Simulation summary

Within r²SCAN, triclinic SrGaSbO5 [P-1, No. 2] (spin-paired calculation) is found to have a volumetric mass density of 5.57 g/cc and a cohesive energy of 4.91 eV atom⁻¹.
tetragonal antimony oxysulfide [P4/nmm, No. 129] was studied in r²SCAN+rVV10, where its volumetric mass density equals 5.40 g/cc, its ΔE vs. competing phases equals 69 meV atom⁻¹ and its cohesive energy equals 3.55 eV atom⁻¹. Measurements on Sb2OS2 (kermesite, P-1) find a density of 4.6 g/cm³.
orthorhombic samarium thallium telluride Sm2TlTe [Cmcm, No. 63] was studied in r²SCAN+rVV10, where its volumetric mass density equals 8.81 g/cc and its density of states at the Fermi level equals 0.48 per eV per atom.
Within r²SCAN, Cs8Hg7RhH8F48 [Cm] is found to have a volumetric mass density of 4.91 g/cc, a ΔE vs. competing phases of 9 meV atom⁻¹, a cohesive energy of 2.80 eV atom⁻¹ and a density of states at the Fermi level of 0.24 per eV per atom.
Within r²SCAN, Ca3Ti2O7 [Cmc21] is found to have a volumetric mass density of 3.81 g/cc, a ΔE vs. competing phases of 11 meV atom⁻¹ and a cohesive energy of 6.36 eV atom⁻¹. In the lab, it shows a density of 3.75 g/cm³ (annealed at 1200 C).
Within r²SCAN+rVV10, Pb5Bi3 [I4/mcm] is found to have a volumetric mass density of 10.99 g/cc, a ΔE vs. competing phases of 16 meV atom⁻¹, a cohesive energy of 2.88 eV atom⁻¹ and a density of states at the Fermi level of 0.49 per eV per atom.
Within r²SCAN+rVV10, cubic intermetallic MnNi7 [Fm-3m, No. 225] is found to have a volumetric mass density of 9.02 g/cc, a ΔE vs. competing phases of 17 meV atom⁻¹, a cohesive energy of 4.81 eV atom⁻¹ and a density of states at the Fermi level of 0.91 per eV per atom.
Within r²SCAN+rVV10, cubic lanthanum indium bromide La3InBr3 [Pm-3m, No. 221] is found to have a volumetric mass density of 5.30 g/cc, a ΔE vs. competing phases of 21 meV atom⁻¹, a cohesive energy of 4.37 eV atom⁻¹ and a density of states at the Fermi level of 0.24 per eV per atom.